DFT results

We ran HSE06 on cubic Ag$_{2}$SrY (Fm$\bar{3}$m) and found that its calculated band gap is 0.00 eV.

When MgScZnNi (F-43m) is calculated with LDA, the density of states within about 0.2 eV of the Fermi level is 0.656 states/eV per atom and the mean Fermi velocity is 5.042 10⁵ m/s.

When orthorhombic N$_{2}$SiZn (Pna2$_{1}$) (+5.4% [001]/[100] shear strain) is calculated with r2SCAN, the energy relative to the unstrained cell is 9.492 meV/atom and the shear stress is 5.474 GPa.

When monoclinic ordered Mg$_{0.5}$Hg$_{0.5}$S (Cm) is calculated with HSE06, the calculated smallest direct gap is 2.378 eV.